r2SCAN meta-GGA gives Bi3Al5O12 (Ia-3d, no. 230) a highest principal lattice thermal conductivity (LTC) at 300 K from an r2SCAN phonon BTE calculation of 2.19 W m-1 K-1.
r²SCAN+rVV10 predicts that BaIn2Sb4 (Pnma, no. 62) has a highest principal lattice thermal conductivity (LTC) at 300 K from an r2SCAN phonon BTE calculation of 1.60 W m-1 K-1 and an isotope effect P = κ_pure/κ_nat − 1 on the lattice thermal conductivity at 300 K in vdW-corrected r2SCAN of 0.53 %.
r²SCAN+rVV10 gives ZnIn2SnP4 (I-42m, no. 121) a highest principal lattice thermal conductivity (LTC) at 300 K from an r2SCAN phonon BTE calculation of 39.77 W m-1 K-1.
r2SCAN meta-GGA gives AgZn2GaS4 (Pmn21, no. 31) (temperature: 300) a highest principal lattice thermal conductivity (LTC) at 300 K from an r2SCAN phonon BTE calculation of 4.60 W m-1 K-1, an average LTC at 300 K excluding isotope scattering, from r2SCAN Boltzmann transport calculations of 4.51 W m-1 K-1, a r2SCAN BTE 4ph share of heat-carrying phonon scattering at T = 300 K of 20.0 %, a Λ50 at 300 K (phonon BTE, r2SCAN) of 136.8 nm, a r2SCAN-BTE κl ∥ a at 300 K of 4.60 W m-1 K-1 and a r2SCAN lattice thermal conductivity κL in the b direction at 300 K from the phonon Boltzmann equation of 4.29 W m-1 K-1.
r²SCAN+rVV10 gives Mg2Sn2AsP3 (C2, no. 5) a highest principal lattice thermal conductivity (LTC) at 300 K from an r2SCAN phonon BTE calculation of 16.09 W m-1 K-1.
r2SCAN meta-GGA predicts that Ag2CuSbS4 (I-4, no. 82) (temperature: 300) has a highest principal lattice thermal conductivity (LTC) at 300 K from an r2SCAN phonon BTE calculation of 0.61 W m-1 K-1, an average LTC at 300 K excluding isotope scattering, from r2SCAN Boltzmann transport calculations of 0.59 W m-1 K-1, a r2SCAN BTE 4ph share of heat-carrying phonon scattering at T = 300 K of 36.0 %, a Λ50 at 300 K (phonon BTE, r2SCAN) of 9.4 nm, a r2SCAN-BTE κl ∥ a at 300 K of 0.61 W m-1 K-1 and a r2SCAN lattice thermal conductivity κL in the b direction at 300 K from the phonon Boltzmann equation of 0.61 W m-1 K-1.
r2SCAN meta-GGA predicts that CaGa2O4 (P21/m) has a highest principal lattice thermal conductivity (LTC) at 300 K from an r2SCAN phonon BTE calculation of 12.07 W m-1 K-1.
r2SCAN meta-GGA gives Zn4Se3S (R3m) a highest principal lattice thermal conductivity (LTC) at 300 K from an r2SCAN phonon BTE calculation of 16.01 W m-1 K-1.